First-principles data

Compound, Space group, System, expt., Theory, Remark, Result
MgSc6In, P4/mmm, "Cd substituting for Sc (next to 2 In, 2 Mg and 8 Sc), 1 in 24", -, HSE06 hybrid DFT, -, electronic DOS in a window of about ±0.4 eV centered on the Fermi energy 1.012 states/eV per atom
Ni₄SrSbAs₂, P4/mmm, -, -, HSE06 hybrid DFT, -, electronic DOS in a window of about ±0.4 eV centered on the Fermi energy 0.525 states/eV per atom
Ti2PtNiAl2, P-6m2, "(11-20) surface, 8.7 Å film", -, HSE06 hybrid DFT, doubtful: it includes the strain energy of another functional's geometry, E_surf 2.07 J/m2
Ga₂CuPtY, P4/nmm, "Pd(Pt), 1 in 6", -, r2SCAN meta-GGA, -, substitution energy 0.58 eV
Cd₂Cu₄SiGeSe₄Te₄, P1, -, -, HSE06 hybrid DFT, -, E_form -0.39 eV atom⁻¹
Ga₂In₂Ca, I4/mmm, "(100) surface, 9.1 Å film", -, r2SCAN meta-GGA, -, average nearest-neighbor distance ⟨dNN⟩ 2.782 Å; extent of the slab's atomic coordinates along the surface normal 7.343 Å; min. internuclear distance 2.494 Å
InTlF₃, C2/m, "(110) surface, 8.4 Å film", -, HISS, -, calculated minimum vertical band gap 4.302 eV
nickel monosilicide (NiSi), Pmmn, "(001) surface, 9.4 Å film", NiSi (Pnma): work function 4.82 eV, GGA-PBEsol, -, electron work function 4.57 eV
GaAlSSe2, Cc, -, -, r2SCAN meta-GGA, -, harmonic mean of the directional hole effective masses 0.627 m_0
MnIr2Al3, P4/mmm, "(110) surface, 8.3 Å film", -, HSE06 hybrid DFT, doubtful: it includes the strain energy of another functional's geometry, E_surf 1.78 J/m2
Mo₃TiS₂Se₆, Cm, "P(S) (next to 1 Mo and 2 Ti), 1 in 4", -, SCAN+rVV10, -, electronic DOS in a window of about ±0.4 eV centered on the Fermi energy 0.329 states/eV per atom
AuPd₃Ca₂Si₄, P4̄m2, "Cd(Au), 1 in 4", -, rVV10, -, electronic DOS in a window of about ±0.4 eV centered on the Fermi energy 0.465 states/eV per atom
Ga₄Zr₈CN₃, P3̄m1, "Vac(N)× (site 2 of 2), 48-atom cell", -, DFT-LDA, -, electronic DOS in a window of about ±0.4 eV centered on the Fermi energy 0.432 states/eV per atom
BiBaLiI₃Cl₃, P1, -, -, SevenNet-l3i5 (machine-learned potential), -, mean atomic volume 36.8 Å³/atom
Ni₂Cr, I4/mmm, -, -, HISS, -, electronic DOS in a window of about ±0.2 eV centered on the Fermi energy 0.616 states/eV per atom; mean Fermi speed 4.810 10⁵ m/s
LaCaSi₂, Cmcm, "(001) surface, 6.6 Å film", -, r²SCAN+D3(BJ), -, electron work function 3.54 eV
NbTaSc₂Ge₂, P4̄m2, "(001) surface, 7.4 Å film", -, v2-sregTM, -, calculated band gap Eg 0.00 eV
BiCu₂YO₂Se₂, P4mm, "Br(Se) (site 1 of 2), 1 in 8", -, N12, -, calculated maximum gap around the Fermi energy 0.714 eV; calculated highest occupied to lowest unoccupied eigenvalue gap 0.000 eV
AlTi₂BaO₆, Cm, -, -, TASK, -, maximum atom-resolved spin moment 0.838 μB
NiPd₂, Immm, "(001) surface, 12.2 Å film", -, GGA-PBEsol, -, magnetic moment 0.54 μB per atom
Pt₃Fe, P4/mmm, "Pd(Pt) (site 1 of 2), 1 in 24", -, GGA-PBEsol, -, electronic DOS in a window of about ±0.4 eV centered on the Fermi energy 0.930 states/eV per atom; total magnetic moment per cell 0.000 μB; maximum atom-resolved spin moment 3.308 μB
Sc2Co2Zn, Immm, "(100) surface, 11.8 Å film", -, HSE06 hybrid DFT, doubtful: it includes the strain energy of another functional's geometry, E_surf 1.75 J/m2
SnCu₂Tl₂Se₄, Fmm2, "(110) surface, 4.0 Å film", -, HISS, -, E_vac − E_VBM 6.07 eV
Ga₄Ag₃PdSrBa, I2₁2₁2₁, -, -, MS0, doubtful: it includes the strain energy of another functional's geometry, alloy formation enthalpy from the P4̄m2 parent compounds Ba₂PdAg₃Ga₄ and Sr₂PdAg₃Ga₄ -0.929 meV per atom
IrScY, Pnma, "(001) surface, 8.6 Å film", -, HSEsol, doubtful: it includes the strain energy of another functional's geometry, E_surf 1.24 J/m2
Au₃Mn, P6₃/mmc, "(0001) surface, 7.0 Å film", -, GGA-PBEsol, not the ground state, electron work function 4.92 eV
InZn₂Rh₈Sc₄Ge, C2/m, -, -, r2SCAN meta-GGA, -, electronic DOS in a window of about ±0.4 eV centered on the Fermi energy 0.244 states/eV per atom; alloy formation enthalpy from the R3̄m parent compounds Sc₂Rh₄ZnIn and Sc₂Rh₄ZnGe -2.950 meV per atom
LiLa2O3H, Immm, "(010) surface, 9.3 Å film", -, N12-SX, -, E_vac − E_VBM 4.12 eV
GeSb₂Se₂Te₂, R3̄m, "(101̄1) surface, 7.1 Å film", -, r2SCAN meta-GGA, -, average nearest-neighbor distance ⟨dNN⟩ 2.632 Å; extent of the slab's atomic coordinates along the surface normal 6.978 Å; min. internuclear distance 2.457 Å
In₆Co₄Ca, I4̄2m, "(001) surface, 14.3 Å film", -, HSE06 hybrid DFT, -, electronic DOS in a window of about ±0.2 eV centered on the Fermi energy 0.316 states/eV per atom; spin polarization near EF 5.80 %; maximum atom-resolved spin moment 1.971 μB
PdMnS₂, R3̄m, -, -, MACE-MPA-0 (machine-learned potential), -, E_form -0.48 eV atom⁻¹
orthorhombic lanthanum scandium oxide, -, "P(O) (4-fold site), 1 in 24", -, DFT-LDA, -, total magnetic moment per cell 1 μB; maximum atom-resolved spin moment 0.694 μB